crystal & case & method & remark & In–O distance (attacked atom to leaving atom) [Å] & In–O distance (attacked atom to the molecule's O) [Å] & separation between the incoming molecule's O and the transferred H [Å] & distance between the leaving-group oxygen and the transferring hydrogen [Å] \\
\hline
amorphous-phase In$_2$O$_3$ & reaction In-O + H2O → In-OH + H-O of one molecule with one In-O bond, at one 2.07 Å bond picked for a low transition state and for a low product, with the attacked In bonded to 5 O, and the leaving O to 3 In at angles of 90° and 143° to the bond, at the transition state & r²SCAN+rVV10 & a learned potential made the glass; other bonds change too; the attacked bond doesn't fully break; a higher saddle may lie on the way & 2.35 & 2.61 & 1.30 & 1.07 \\